- NiCO₅ in P1, No. 1, 2D sheet, 2 layers: r²SCAN+rVV10 (remark: doubtful: the run may have ended in a false, metastable or unconverged electronic or spin state) net spin moment 0.29 μB/atom